formula	system	method	remark	ΔE‡ (from the adsorbed state) [eV]	TS energy relative to separated reactants [eV]
pristine TiN(100)	reaction SiMe2(nOct)(NMe2) → C12H28NSi* + H* (by C-H scission, on the surface's metal atoms; SiMe2(nOct)(NMe2) = (dimethylamino)dimethyl(octyl)silane), simulation cell cross-section 1.78 nm²	optB88-vdW//r²SCAN+rVV10	r2SCAN+rVV10 missed its lab check on barriers; crowded by its periodic images	1.83	-0.09